Simulation summary

Q: What does GGA-PBE give for RuCoSi<sub>4</sub> (P4/mmm, no. 123)?
A: The density of electronic states g(E) within roughly 0.2 eV on either side of the Fermi level is 0.414 states/eV per atom.

Task: estimate the GGA-PBE result for Hf3ZrN2 (Amm2).
Answer: density of electronic states g(E) within roughly 0.2 eV on either side of the Fermi level 0.441 states/eV per atom

Task: estimate the DFT-LDA result for mercury(II) sulfide (HgS) (P3<sub>1</sub>21, no. 152).
Answer: density of electronic states g(E) within roughly 0.2 eV on either side of the Fermi level 0.386 states/eV per atom

Q: What does GGA-PBE give for CoPdSi2 (P21) (+3% uniaxial strain along [010])?
A: The density of electronic states g(E) within roughly 0.2 eV on either side of the Fermi level is 0.423 states/eV per atom.

Q: What does GGA-PBEsol give for β-tin elemental silicon (under uniaxial strain of +2.4% in the [110] direction, other dimensions fixed)?
A: The density of electronic states g(E) within roughly 0.2 eV on either side of the Fermi level is 0.362 states/eV per atom, the Fermi velocity averaged over the Fermi surface is 12.69 10⁵ m/s, the E<sub>strain</sub> is 5.729 meV/atom and the applied uniaxial stress (σ > 0 for tension) is 4.902 GPa.

Task: estimate the WC result for PbSnO<sub>2</sub>S (I4mm, no. 107).
Answer: density of electronic states g(E) within roughly 0.2 eV on either side of the Fermi level 0.349 states/eV per atom

Q: What does GGA-PBEsol give for HfTa<sub>2</sub>C<sub>3</sub> (I4/mmm, no. 139) (+0.8% strain applied along the [100] axis)?
A: The density of electronic states g(E) within roughly 0.2 eV on either side of the Fermi level is 0.287 states/eV per atom, the E<sub>strain</sub> is 1.072 meV/atom and the applied uniaxial stress (σ > 0 for tension) is 3.692 GPa.

Task: estimate the DFT-LDA result for SnGeBi2S5 (R3m).
Answer: density of electronic states g(E) within roughly 0.2 eV on either side of the Fermi level 0.134 states/eV per atom